DFT results

Crystal & Space group & Method & Remark & Result \\
\hline
C2 Sc4 Se1 Sn1 & P$\bar{6}$m2, #187 & MACE-MPA-0 (machine-learned potential) & - & elastic constant C44 60.64 GPa; Poisson's ratio (Hill average) 0.210; longitudinal speed of sound in a polycrystal 6.153 km/s; transverse speed of sound in a polycrystal 3.729 km/s; elastic Debye temperature 473.6 K \\
ordered Mg$_{0.2}$Cd$_{0.8}$Se & R3m, #160 & PET-MAD-S 1.6 (machine-learned potential) & - & elastic constant C44 13.99 GPa; Poisson's ratio (Hill average) 0.350; longitudinal speed of sound in a polycrystal 3.695 km/s; transverse speed of sound in a polycrystal 1.773 km/s; elastic Debye temperature 194.7 K \\
In2 N3 Sc1 & P3m1, #156 & PET-MAD-S 1.6 (machine-learned potential) & - & elastic constant C44 42.32 GPa; Poisson's ratio (Hill average) 0.332; longitudinal speed of sound in a polycrystal 5.953 km/s; transverse speed of sound in a polycrystal 2.985 km/s; elastic Debye temperature 401.8 K \\
Cu1 Hf1 Rh1 Sn1 & F$\bar{4}$3m, #216 & DFT (r2SCAN) & - & elastic constant C44 72.50 GPa; Poisson's ratio (Hill average) 0.418 \\
In3 Mg2 Rh1 & R$\bar{3}$m, #166 & PET-MAD-S 1.6 (machine-learned potential) & - & elastic constant C44 42.87 GPa; highest zone-centre vibration of the computed cell 261.1 cm⁻¹; Poisson's ratio (Hill average) 0.341; longitudinal speed of sound in a polycrystal 4.235 km/s; transverse speed of sound in a polycrystal 2.082 km/s; elastic Debye temperature 253.0 K \\
Hg2 Te3 Zn1 & I$\bar{4}$m2, #119 & SOGGA & - & elastic constant C44 23.64 GPa; Poisson's ratio (Hill average) 0.340; longitudinal speed of sound in a polycrystal 3.036 km/s; transverse speed of sound in a polycrystal 1.495 km/s; elastic Debye temperature 157.7 K \\
As2 Ba2 Cu1 Li1 & P$\bar{6}$m2, #187 & PET-MAD-S 1.6+D3(BJ) (machine-learned potential) & - & elastic constant C44 36.32 GPa; Poisson's ratio (Hill average) 0.199; longitudinal speed of sound in a polycrystal 4.202 km/s; transverse speed of sound in a polycrystal 2.576 km/s; elastic Debye temperature 288.1 K \\
Al1 Na1 Te2 & P$\bar{3}$m1, #164 & PET-OMat-S (machine-learned potential) & - & elastic constant C44 17.27 GPa; Poisson's ratio (Hill average) 0.276; longitudinal speed of sound in a polycrystal 3.852 km/s; transverse speed of sound in a polycrystal 2.143 km/s; elastic Debye temperature 235.0 K \\
langasite-type Ca$_3$Al$_3$Si$_2$TaO$_{14}$ & - & DFT (PBEsol) & - & elastic constant C44 44.91 GPa; highest zone-centre vibration of the computed cell 973.3 cm⁻¹; Poisson's ratio (Hill average) 0.319; longitudinal speed of sound in a polycrystal 6.465 km/s; transverse speed of sound in a polycrystal 3.331 km/s; elastic Debye temperature 487.8 K \\
MgLaMn2Al & I-4m2 & PET-OMat-S (machine-learned potential) & doubtful: it relaxed to a cell whose proportions differ from the given one's by over 8% & elastic constant C44 35.67 GPa; Poisson's ratio (Hill average) 0.288; longitudinal speed of sound in a polycrystal 4.343 km/s; transverse speed of sound in a polycrystal 2.370 km/s; elastic Debye temperature 285.6 K \\
F4 Mg1 Sr1 & I4$_1$/a, #88 & hybrid DFT (HSE06) & doubtful: the cell is unstable against strain in DFT & elastic constant C44 22.56 GPa; Poisson's ratio (Hill average) 0.358; longitudinal speed of sound in a polycrystal 4.924 km/s; transverse speed of sound in a polycrystal 2.313 km/s; elastic Debye temperature 318.8 K \\
Cu1 In1 Y2 & Fm$\bar{3}$m, #225 & hybrid DFT (HSE06) & - & elastic constant C44 43.00 GPa; Poisson's ratio (Hill average) 0.264; longitudinal speed of sound in a polycrystal 4.335 km/s; transverse speed of sound in a polycrystal 2.455 km/s; elastic Debye temperature 280.2 K \\
As1 Ca1 Mg2 N1 & P4/mmm, #123 & PET-OMAD-S (machine-learned potential) & - & elastic constant C44 55.18 GPa; Poisson's ratio (Hill average) 0.195; longitudinal speed of sound in a polycrystal 6.889 km/s; transverse speed of sound in a polycrystal 4.241 km/s; elastic Debye temperature 542.9 K \\
Al4NP2As & R3m & PET-OMat-S (machine-learned potential) & - & elastic constant C44 37.25 GPa; Poisson's ratio (Hill average) 0.309; Vickers hardness (empirical estimate) 5.729 GPa; longitudinal speed of sound in a polycrystal 6.921 km/s; transverse speed of sound in a polycrystal 3.637 km/s; elastic Debye temperature 456.0 K \\
NaMg2InSe4 & I-42m & vdW-DF3-opt2 & - & elastic constant C44 17.48 GPa; Poisson's ratio (Hill average) 0.371; longitudinal speed of sound in a polycrystal 3.813 km/s; transverse speed of sound in a polycrystal 1.728 km/s; elastic Debye temperature 190.1 K \\
Zr2CN4 & P-3m1 & PET-OMAD-S (machine-learned potential) & - & elastic constant C44 7.11 GPa; Poisson's ratio (Hill average) 0.422; longitudinal speed of sound in a polycrystal 6.487 km/s; transverse speed of sound in a polycrystal 2.388 km/s; elastic Debye temperature 349.3 K \\